DFT results

Calculations on an O atom (bonded to 3 Ga at 1.87 to 1.91 Å) in amorphous In-Ga oxide (In:Ga = 1:5) (defect-free, quenched sample 7) with LAK on r2SCAN geometries (remark: such values missed their lab check; a learned potential made the glass) yield a ¹⁷O NMR quadrupolar coupling parameter C_Q of 4.68 MHz.

Calculations on an O atom (bonded to 4 Zn at 1.95 to 2.02 Å) in a-InGaZnO (In:Ga:Zn = 1:3:6) (pristine, quenched model 5) with r2SCAN with semicore states (remark: such values missed their lab check; a learned potential made the glass) yield a ¹⁷O NMR quadrupolar coupling parameter C_Q of -0.93 MHz.

With r2SCAN meta-GGA, we obtain for an O atom (bonded to 3 Ga and 1 Zn; 2.43 Å from the defect) at an O vacancy holding one H (charge -1; as H on metal; the missing O was bonded to 2 In and 1 Zn; nearest metals In at 1.8 Å, In at 1.9 Å, Zn at 2.2 Å, Ga at 2.8 Å and Ga at 3.0 Å) in amorphous InGaZnO₄ (a-InGaZnO₄) (remark: such values missed their lab check; a learned potential made the glass; the structure isn't a minimum in HSE06; it may ionize in a larger cell; metals trap two of the electrons, and in HSE06 such forms are almost never as stable as charge +1) a ¹⁷O NMR quadrupolar coupling parameter C_Q of 3.63 MHz and an EFG tensor asymmetry of 0.78.

With r2SCAN meta-GGA, we obtain for an O atom (bonded to 4 In; 3.86 Å from the defect) at an O vacancy (charge 0; the missing O was bonded to 4 In; nearest metals In at 1.7 Å, In at 2.3 Å, In at 2.6 Å, In at 2.7 Å and Ga at 2.9 Å) in amorphous In-Ga oxide (In:Ga = 3:1) (remark: such values missed their lab check; a learned potential made the glass; it may ionize in a larger cell) a ¹⁷O NMR quadrupolar coupling parameter C_Q of 3.00 MHz and an EFG tensor asymmetry of 0.84.